Computed values

GAM run on BaPdPt2O6 (space group Cmmm, No. 65) (remark: without LO-TO splitting) finished: highest optical phonon frequency at Γ = 546 cm⁻¹
HSE06 run on AgAl2B6 (space group P6/mmm, No. 191) (remark: without LO-TO splitting) finished: highest optical phonon frequency at Γ = 900 cm⁻¹
r2SCAN run on ordered In0.25Al0.75N (space group Pmm2, No. 25) (remark: without LO-TO splitting) finished: highest optical phonon frequency at Γ = 755 cm⁻¹
PBEsol run on La3YSc2Se3S3 (space group Cm, No. 8) finished: bulk modulus K = 87 GPa
HSEsol run on 3C-silicon carbide, (110) in-plane biaxial strain of +1.5%, no out-of-plane cell relaxation finished: calculated minimum direct energy gap = 5.491 eV [experiment: unstrained SiC (3C, F-43m): smallest direct gap 6.0 eV (298 K)]
r2SCAN+rVV10 run on Au3AgNi2 (space group P4/mmm, No. 123) finished: N(E) within ~0.2 eV of EF = 0.872 states/eV per atom, near-EF spin polarization = -66.67 %, largest on-site spin moment = 0.462 μ_B
r2SCAN run on SrCaPb2TeSe3 (space group Pm, No. 6) finished: harmonic average of the effective mass of holes over crystal directions = 0.340 m₀, maximum zone-centre vibrational frequency of the computational cell = 186.2 cm⁻¹
r2SCAN run on Ca6ZrSe2S6 (space group Fm-3m, No. 225) finished: average volume per atom = 25.1 Å3/atom
HSE06 run on Cs3RbAs4H4 (space group P1, No. 1) finished: average volume per atom = 29.8 Å3/atom
evGW0@PBEsol run on MgCd2SeTe2 (space group Cm, No. 8), pressurized to 4 GPa finished: calculated bandgap = 2.19 eV
HSE06 run on ordered Sn0.25Si0.75 (space group C2/m, No. 12) finished: calculated bandgap = 0.59 eV
HSE06 run on Al2B3N5 (space group Imm2), +2% biaxial strain in the (001) plane, other dimensions held finished: calculated bandgap = 4.50 eV
PET-OMat-S (machine-learned potential) run on Li3VSe4 (space group P-43m, No. 215) (remark: without LO-TO splitting) finished: highest optical phonon frequency at Γ = 411 cm⁻¹
r2SCAN+rVV10+SOC run on HfPd2 (space group Immm), on the lattice of TaPd2 finished: calculated bandgap = 0.00 eV
r2SCAN+SOC run on TaW3 (space group Immm, No. 71), ε_biax = -2% in the (001) plane finished: N(E) within ~0.2 eV of EF = 0.329 states/eV per atom, average Fermi velocity = 7.809 10⁵ m/s, strain energy = 20.61 meV/atom, mean biaxial stress (tension positive) = -10.36 GPa
AM05 run on MgBi2O6 (space group C2/m, No. 12) (remark: without LO-TO splitting) finished: highest optical phonon frequency at Γ = 593 cm⁻¹